First-principles data

r²SCAN+rVV10 predicts that a free-standing (100) film of 6 cation layers cut from rutile (P42/mnm) TiO2 (2×2 cell, with 5 HF taken up on each face per 54 Å² cell) (remark: not checked against measurements) has a surface stress along the cell's 5.90 Å edge (positive if tensile) of -0.83 N/m, a surface stress perpendicular to the cell's 5.90 Å edge (positive if tensile) of -0.81 N/m and a magnitude of the shear surface stress along the cell's 5.90 Å edge of 0.00 N/m.